Compound, System, Theory, Remark, Change in E_ads with respect to the pristine surface (positive = less strongly bound) [eV]
CH3OH adsorbed on Ru(10-15) precovered with 1.2 chd per nm², "1.69 nm² cell, chd: 1,3-cyclohexadiene", rev-vdW-DF2, this method missed its lab check on clean surfaces; the clean surface's cell may differ in width, 0.21